La₂MnO₆Rh (C2/m, #12) was studied in r²SCAN+U, where its effective mass of electrons equals 1.50 m₀.
Within r²SCAN+rVV10, CsSe₄Yb₃ (P6₃/mmc, #194) is found to have a N(EF) of 1.56 per eV per atom.
Within r2SCAN, Al₇Au₃Ho (R3̄c, #167) is found to have a formation energy of -0.6 eV/atom.
triclinic nickel(II) metavanadate was studied in r²SCAN+U, where its density-of-states mass of conduction electrons equals 5.7 m₀, its effective conduction band density of states (300 K) equals 3.4e+20 per cm³, its gap to the next-higher conduction band in the same spin channel equals 0.00 eV, its ΔE from CBM to opposite-spin CBM equals 0.03 eV, its mh equals 5.5 m₀ and its density-of-states mass md* for holes equals 4.2 m₀.
Within r2SCAN, CaMnRhSi2 (I-4m2) is found to have a ⟨q_Bader⟩(Ca) of 1.39 e, a ⟨q_Bader⟩(Mn) of 0.43 e, a ⟨q_Bader⟩(Rh) of -1.11 e and a ⟨q_Bader⟩(Si) of -0.35 e.
Within r2SCAN, ordered Mg₀.₅Zn₀.₅Al₂ (Cmc2₁, #36) is found to have a number of 3d electrons per zinc atom in filled states of 9.9, a normalized first moment of the occupied Zn 3d projected density of states about EF of -7.77 eV, a number of 3p electrons per aluminum atom in filled states of 2.4 and a normalized first moment of the occupied Al 3p projected density of states about EF of -4.10 eV.
F₆PuRa (R3̄m, #166) was studied in r²SCAN+U, where its magnitude of the Pu spin magnetic moment with spin-orbit coupling equals 3.35 μ_B and its total spin moment (SOC included) equals 3.84 μB per formula unit.
Ba₂Li₇ (R3̄m, #166) was studied in r2SCAN, where its formation energy equals 0.0 eV/atom.
Within r²SCAN+SOC, Ba7SiO4(BO3)3Br (P63mc) is found to have a r2SCAN Eg w/ SOC of 4.98 eV.
Ag₂AsRbS₄ (I222, #23) was studied in r²SCAN+rVV10, where its Vzz at the Rb nucleus equals 0.42 ×10²¹ V/m², its asymmetry parameter η of the Rb EFG tensor equals 0.85, its size of the Rb NMR quadrupolar coupling CQ equals 1.35 MHz, its highest Rb NQR frequency equals 0.754 MHz, its Vzz at the Ag nucleus equals -13.5 ×10²¹ V/m² and its asymmetry parameter η of the Ag EFG tensor equals 0.35.
CeCl₆K₂Tl (P2₁/c, #14) was studied in r²SCAN+U shifted to the HSE06 gap, where its n∞ equals 1.61, its ε∞ equals 2.60, its index of refraction at 589 nm equals 1.63, its long-wavelength birefringence equals 0.012, its optical birefringence at 589 nm equals 0.013 and its Abbe number equals 52.
Within r2SCAN, AuRhTi (Cmcm, #63) is found to have an interband ε2 at 0.5 eV of 59, an interband ε2 at 0.75 eV of 42, an interband ε2 at 1 eV of 28, an interband ε2 at 1.25 eV of 22, an interband ε2 at 1.5 eV of 23 and an interband ε2 at 2 eV of 30.